Calculated properties

crystal, space group, case, functional, remark, formation energy [eV]
cubic IrAsTe, P213, "neutral Ir on the Te site, 48-atom supercell, elemental reference states", MACE-MPA-0 (machine-learned potential), -, 3.2
trigonal PtPd2Te6, P-3m1, "neutral interstitial O, 36-atom supercell, elemental reference states", HSE06, doubtful: it includes the strain energy of another functional's geometry, 0.1
tetragonal ScRhCu2, P4/mmm, "neutral Sc vacancy defect, 32-atom supercell, elemental reference states", PBEsol, -, 3.4
Y4CSn2, I4/mmm, "neutral C vacancy, 35-atom cell, from the pure elements", HSE06, doubtful: it includes the strain energy of another functional's geometry, 1.6
monoclinic MgCd5S2Te4, Cm, "neutral Te vacancy defect (site 3 of 4), 24-atom supercell, elemental reference states", HSE06, -, 2.7
BaCaMgAu2, I-4m2, "neutral Ca vacancy, 25-atom cell, from the pure elements", r2SCAN, -, 1.1
monoclinic ordered MgIn0.5Al1.5O4, C2/m, "neutral Mg vacancy defect, 28-atom supercell, elemental reference states", SCAN+rVV10, doubtful: it includes the strain energy of another functional's geometry, 8.9
Ca2Ag5Zn5, Pmmm, "neutral Ca-on-Ag antisite (next to 5 Ag, 3 Ca and 4 Zn), 24-atom cell, from the pure elements", MS1, doubtful: it includes the strain energy of another functional's geometry, 1.0
trigonal ordered HfTa0.5Nb1.5N3, P3m1, "neutral Hf vacancy defect (site 1 of 2), 48-atom supercell, elemental reference states", HSE06, doubtful: it includes the strain energy of another functional's geometry, 2.6
hexagonal CoCN2, P63/mmc, "neutral Co vacancy defect, 32-atom supercell, elemental reference states", r2SCAN, -, -0.8
Ga8P5As3, R3m, "neutral As-on-Ga antisite (site 2 of 8), 48-atom cell, from the pure elements", SevenNet-0 (machine-learned potential), -, 1.2
orthorhombic Ge3Si6C, Imm2, "neutral C on the Ge site (site 2 of 3), 50-atom supercell, elemental reference states", HSE06, doubtful: it includes the strain energy of another functional's geometry, 0.7
hexagonal Mg3Y3CuGe2, P-62m, "neutral Y vacancy defect, 27-atom supercell, elemental reference states", HSE06, doubtful: it includes the strain energy of another functional's geometry, 3.1
KScSeTe, R3m, "neutral Te-on-Se antisite, 28-atom cell, from the pure elements", r2SCAN, -, 0.8
monoclinic ordered CdS0.4Se0.6, C2, "neutral interstitial O, 40-atom supercell, elemental reference states", r2SCAN+D3(BJ)-ATM, -, 0.1
cubic FePd7, Fm-3m, "neutral Pd vacancy defect (next to 12 Pd), 32-atom supercell, Fe-rich conditions", PBEsol, -, 1.6